Simulation summary

Within r2SCAN+rVV10, Bi2ZrLa3Sb3 (P63/mcm, hexagonal) (wavelength: 633, thickness: 10) is found to have a least plasma energy over polarisations of 1.82 eV, a ratio of the second-greatest to the greatest of the three principal plasma energies of 0.38, a reflectance at 633 nm of 50 %, a plasmonic quality −ε1/ε2 at 633 nm of 0.00, a lightness L* of 76 and a redness a* of 2.
Within r2SCAN, NbBr2F (C2/m) is found to have a least plasma energy over polarisations of 0.08 eV, a share of sunlight that a flat surface absorbs of 73 %, a plasmonic quality −ε1/ε2 at 633 nm of 0.00, a reflectance at 633 nm of 6 % and a transmittance of daylight through a film 10 nm thick of 94 %.